Calculations on Ba5In2P6 (space group Pbam) with r2SCAN+rVV10 yield a mean Bader atomic volume of barium of 27.4 Å3, a mean Bader atomic volume of indium of 23.0 Å3 and a mean Bader atomic volume of phosphorus of 34.3 Å3. Calculations on delta-InNi (space group Pm3̄m, cubic) with r2SCAN yield a mean Bader atomic volume of nickel of 13.7 Å3 and a mean Bader atomic volume of indium of 16.5 Å3. Calculations on Rh₂CaAs₂ (space group I4/mmm, tetragonal) with r2SCAN yield a mean Bader atomic volume of calcium of 13.5 Å3, a mean Bader atomic volume of rhodium of 18.6 Å3 and a mean Bader atomic volume of arsenic of 19.7 Å3. With r2SCAN, we obtain for LaYO3 (space group C2) a mean Bader atomic volume of lanthanum of 19.7 Å3, a mean Bader atomic volume of yttrium of 13.3 Å3 and a mean Bader atomic volume of oxygen of 16.7 Å3.